r2SCAN+rVV10 with HSE06 band edges run on NiF2(100) (P4_2/mnm) with a V3B4(001) (Immm) overlayer (remark: this method failed a lab check: a barrier's change between two metals on one substrate) finished: electron barrier = 2.12 eV, hole barrier = 3.87 eV
r2SCAN+rVV10 with HSE06 band edges run on La2O3(0001) (P-3m1) with a RuO2(101) (P4_2/mnm) overlayer (remark: this method failed a lab check: a barrier's change between two metals on one substrate) finished: electron barrier = 3.02 eV, hole barrier = 2.26 eV
r2SCAN+rVV10 with HSE06 band edges run on NbS2 contact to 1L ZrNCl (remark: this method failed a lab check: a barrier's change between two contacts, against spectra) finished: electron barrier = 1.64 eV, hole barrier = 1.24 eV
r2SCAN+rVV10 with HSE06 band edges run on K2Te(111) (Fm-3m) with an Au(111) (Fm-3m) overlayer (remark: this method failed a lab check: a barrier's change between two metals on one substrate) finished: electron barrier = 1.19 eV, hole barrier = 1.60 eV